DFT results

Task: estimate the r²SCAN with half a core hole result for an O atom (neighbours Ga at 1.83 Å (which has 4 O), Ga at 1.92 Å (4 O), In at 2.28 Å (4 O); 2.8 Å from the defect) at an O vacancy (charge 0; the missing O was bonded to 2 In and 2 Ga; nearest metals In at 1.6 Å, Ga at 2.0 Å, Ga at 2.4 Å, In at 2.6 Å and Zn at 2.9 Å) in amorphous InGaZnO4 (1 eV broadening, energy scale calibrated to ZnO's measured peak) (remark: not checked against measurements; a learned potential made the glass).
Answer: absolute height of the 1st of 3 peaks in the oxygen K-edge absorption spectrum 0.77 Mb, O K-edge XANES peak height (absolute cross section, 2nd of 3 peaks) 0.91 Mb and O K-edge XANES peak cross-section (peak 3 of 3) 0.79 Mb

Task: estimate the RPBE//r²SCAN+rVV10 result for the reaction C4H7O* + H2 → butanal + H* at a full inhibitor layer of butanal (bound by butanal → C4H7O* + ½ H2; 3.8 per nm²) on clean Ru(0001) surface (1.57 nm² of surface per supercell) (remark: r2SCAN+rVV10 missed its lab check on layers' densities and losses).
Answer: transition-state level, with the zero of energy at the separated reactants 0.30 eV, maximum activation energy from any minimum along the reaction path 0.21 eV, reaction energy with the products still adsorbed, referenced to the separated reactants -0.06 eV, reaction energy from the separated reactants to the separated products -0.95 eV, ΔEr for non-interacting reactants going to non-interacting products, with the surface annealed -1.11 eV and energy of desorption of the volatile product -0.88 eV

Task: estimate the HSE06 (relaxed in HSE06) + transition-state theory with r²SCAN prefactors result for missing oxygen atom in amorphous In-Zn oxide with an In-to-Zn atomic ratio of 1:2 (simulation cell of 156 atoms, sample ID 5) (remark: a learned potential made the glass; not checked against measurements; the highest saddle's energy is only estimated).
Answer: log10 of the defect diffusion coefficient in cm²/s at 100 °C, with the Fermi level at the CBM and trapping at charge 0 -15.5, log10 of the defect diffusion coefficient in cm²/s at 200 °C, with the Fermi level at the CBM and trapping at charge 0 -12.6, log10 of the defect diffusion coefficient in cm²/s at 300 °C, with the Fermi level at the CBM and trapping at charge 0 -10.6 and log10 of the defect diffusion coefficient in cm²/s at 400 °C, with the Fermi level at the CBM and trapping at charge 0 -9.3

Q: What does GGA-PBEsol give for the rutile phase of TiO2 ((111) epilayer, in-plane strain ε∥ = 0%, space group I212121, rutile prototype axes a ≤ b) (remark: the same calculation in r2SCAN+rVV10 missed its lab check; its symmetry isn't settled; r2SCAN+rVV10 missed a lab check of how strain shifts anatase's soft mode; undoped rutile TiO2 comes out much too soft)?
A: The frequency of the a-polarised soft phonon is 105 cm^-1, the soft TO mode frequency for E ∥ b is 105 cm^-1, the soft phonon frequency for polarization along c is 74 cm^-1, the soft-mode fraction of the ionic dielectric constant along a is 0.49, the relative contribution of the soft mode to the lattice dielectric constant along b is 0.49 and the soft-mode share of the c-axis lattice permittivity is 1.

Task: estimate the HSE06 on r²SCAN+rVV10 geometries result for polar orthorhombic (Pca21) HfO2 with Ce on 18.8% of the cation sites (stress-free, one quasi-random Hf26Ce6O64 cell, uniform polarization reversal with the polar and spacer layers swapping roles) (remark: not checked against measurements; may be too low, as this method's own top may lie elsewhere; another path to the same state is lower).
Answer: activation barrier for ferroelectric switching 32.5 meV per formula unit

Task: estimate the a collision-limit estimate on CCSD(T)//PBE0-D3(BJ) result for the gas-phase reaction GaMe2(SiH3) → GaMe(SiH3) + Me (remark: not checked against measurements).
Answer: log10 of the upper limit to the high-pressure-limit rate constant (s⁻¹) at 200 °C -16.3, log10 of the upper limit to the high-pressure-limit rate constant (s⁻¹) at 300 °C -10.4 and log10 of the upper limit to the high-pressure-limit rate constant (s⁻¹) at 400 °C -6.2

Q: What does r²SCAN+rVV10 give for Pca21-phase ZrO2 in which Ce fills adjacent cation planes normal to b in turn, on 6.25% of the cation sites (Zr30Ce2O64 periodic cell, no epitaxial constraint, relaxed lattice)?
A: The Bader charge of Ce (average) is 2.41 e, the Bader charge of Zr (average) is 2.69 e and the Bader charge of O (average) is -1.34 e.

Task: estimate the PW6B95-D3(BJ)//ωB97X-D3(BJ) result for an intermediate minimum on the potential energy surface for the gas-phase ligand exchange TaCl5 + Al(CH3)3 → Ta(CH3)Cl4 + Al(CH3)2Cl (singlet, both breaking and forming bonds present) (remark: not checked against measurements).
Answer: enthalpy at 298 K with respect to the infinitely separated reactants -85.8 kJ mol⁻¹

Task: estimate the rev-vdW-DF2//r²SCAN+rVV10 result for α-cristobalite SiO2(101) (4.9 single silanols per nm²) with adsorbed TaI5 (molecular adsorption, coverage 0.61 nm⁻²) (remark: the same calculation in r2SCAN+rVV10 missed its lab check).
Answer: adsorption energy (negative if bound) -0.92 eV

Task: estimate the ωB97M-V//r²SCAN+rVV10 result for HCHO adsorbed on fluorinated monoclinic HfO2(-111), with 18.3 F per nm² (coverage 0.76 per nm², intact) (remark: not checked against measurements; the surface is metastable, as it has a lower form; a bond of the surface opens).
Answer: adsorption energy (negative if bound) -1.00 eV

Task: estimate the CCSD(T)//ωB97X-D3(BJ) result for the gas-phase dissociative ionization e⁻ + YEtCl2 → YEtCl + Cl⁺ + 2 e⁻ (remark: not checked against measurements).
Answer: thermochemical reaction threshold ΔE(0 K) 18.44 eV

Task: estimate the ωB97M(2)//PBE0-D3(BJ) result for the gas-phase reaction MoO → Mo + O (remark: not checked against measurements).
Answer: BDE_298 535.3 kJ mol⁻¹

Task: estimate the transition-state theory on r²SCAN+rVV10 result for the reaction Mo(CO)6 → Mo(CO)5* + CO* at a full inhibitor layer of CF3COOH (bound by CF3COOH → C2OF3* + O* + ½ H2; 3.4 per nm²) on bare W(110) (1.48 nm² cell, gas at 10 Pa) (remark: not checked against measurements; a higher saddle may lie on the way; the inhibitors move aside, over an unknown barrier; with estimated vibrations).
Answer: log10(forward TOF / s⁻¹) at 250 °C, without the back reaction 4.1

Q: What does r²SCAN give for an O atom (bonded to 2 In and 2 Zn; 3.25 Å from the defect) at an O vacancy (charge 0; the missing O was bonded to 2 In and 2 Zn; nearest metals Zn at 1.6 Å, In at 2.0 Å, Zn at 2.2 Å, In at 2.6 Å and Zn at 2.7 Å) in indium zinc oxide (amorphous, 1 In per 3 Zn) (remark: not checked against measurements; a learned potential made the glass; it may ionize in a larger cell; with the core hole its sign may differ)?
A: The initial-state O 1s core-level binding energy shift relative to the O average in the defect-free film is -0.38 eV and the initial-state contribution to the O 1s binding energy shift, referenced to the same atom with no defect present is -0.08 eV.

Task: estimate the optB88-vdW//rev-vdW-DF2 result for Ir(CH2CHCH2)3 adsorbed on Al/Ir-terminated IrAl(110) precovered with 2.8 CH2CHCH2 per nm² (1.79 nm² cell) (remark: the same calculation in rev-vdW-DF2 missed its lab check on clean surfaces; it binds differently on the clean surface).
Answer: shift in adsorption energy vs. the clean surface (positive if weaker) -0.07 eV

Q: What does PBEsol ΔSCF on r²SCAN+rVV10 geometries give for a C atom (bonded to O and Ru, and to 3 Mo of the surface) of intact adsorbed tricarbonyl(2,3-dimethylbutadiene)ruthenium on O(2×1)/Mo(110) with threefold-hollow adsorption at θ_O = 0.5 (adsorbed at an areal density of 0.89/nm²) (remark: not checked against measurements; at best metastable, as a reacted form is lower)?
A: The C 1s core-level shift (CLS), vacuum-referenced by adding the adsorbate-free surface's work function, from the C with bonded neighbors O and Ru in gaseous Ru(dmbd)(CO)3 is -2.97 eV.